Computed values

[optB86b-vdW] Nb3Si2 in P4/mbm, Zr-on-Nb substitution (6-fold site), 1 out of 18: density of states within about 0.4 eV of the Fermi level = 0.581 states/eV per atom
[MACE-MPA-0 (machine-learned potential)] VMo2CrN4 in P3m1, neutral missing vanadium atom, pure-element reservoirs, 32-atom supercell: formation energy = 2.48 eV
[HSEsol] ThZn4 in I4/mmm, (100) slab, d_slab = 8.4 Å (remark: doubtful: it includes the strain energy of another functional's geometry): surface energy = 1.56 J/m2
[PET-OMat-S (machine-learned potential)] ordered In0.25Ga0.75P in Amm2, Mg-on-In substitution, 1 out of 4: substitution energy = -0.15 eV
[HSE06] ScSbSe, film with its surfaces parallel to the (110) planes, approximately 11 Å thick, indexed in the unit cell of the ordered structure: computed band gap = 0.00 eV
[r2SCAN] TiPt4Ni3Si8 in Pm, neutral Ni-on-Pt antisite (site 2 of 4), 32-site supercell: density of states within about 0.4 eV of the Fermi level = 0.390 states/eV per atom
[rev-vdW-DF2] GeBiGaTe4 in R3m, two-dimensional (2D) nanosheet, 2 monolayers: mean distance to the nearest neighbour = 2.933 Å, height between the outermost atoms = 24.11 Å, mean spacing of the layers = 13.48 Å
[TM] Mg3Ge2 in P43212, (100) surface, 10.6 Å film: work function = 3.80 eV
[r2SCAN] RbBa2TaO5 in Immm, (100) slab, d_slab = 8.1 Å: electron affinity = 0.67 eV
[vdW-DF] MoIr4Cu3Al4 in C2, (100) slab, d_slab = 8.1 Å: density of states within about 0.2 eV of the Fermi level = 0.545 states/eV per atom
[r2SCAN] RuCoCu2 in P4/mmm, Mn-on-Ru substitution, 1 out of 9: density of states within about 0.4 eV of the Fermi level = 0.753 states/eV per atom, spin polarisation near the Fermi level = -13.58 %, net spin moment of the cell = 28.45 μB, largest spin moment on one atom = 3.546 μB
[PBEsol] WRhNi6 in I4/mmm, (100) slab, d_slab = 3.6 Å: work function = 5.03 eV
[MACE-MPA-0 (machine-learned potential)] In2GaP2Sb in I-4m2, Zn-on-In substitution, 1 out of 10: substitution energy = -0.19 eV
[PBEsol] Y2ZrCo2 in Immm, (100) slab, d_slab = 7.5 Å: work function = 3.26 eV
[HSE03] Mg3SiGe in Pmc2_1: computed band gap = 0.00 eV
[PBEsol] Ag2GeS3 in Imm2, (100) slab, d_slab = 7.6 Å: electron affinity = 4.87 eV